DFT results

Within LDA, InGaB2N4 (Pm) is found to have a hole effective mass m_h* harmonically averaged over directions of 0.708 m_e. Within AM05, TiGeSi (Fdd2) is found to have a calculated bandgap energy of 0.00 eV. The (10-10) surface of Ni2In3 (P-3m1) (11.3 Å film) was studied in LDA, where its specific surface energy equals 1.74 J m⁻². Pt2PdNi3Si3 (Amm2) was studied in WC (remark: doubtful: it includes the strain energy of another functional's geometry), where its E_form equals -0.56 eV per atom. Within PBE+D3(BJ), a free-standing 2D crystal of MoWO4 (Cm) (2-layer) is found to have a cleavage energy of 0.47 J m⁻². Within PBEsol, a neutral Hg-on-Zn antisite in Hg2ZnS2Se (P3m1) (24-atom cell) is found to have a calculated E_gap (HOMO-LUMO) of 0.000 eV. an AlGaN2(100) slab (P-4m2) (14.1 Å slab) was studied in PBE0@PBE, where its VBM depth below vacuum equals 7.02 eV. Within PBE+D3(BJ), Si substituting for Ga (site 7 of 8) in Ga8Se5S3 (P3m1) (1 in 24) is found to have a substitution energy of 1.72 eV.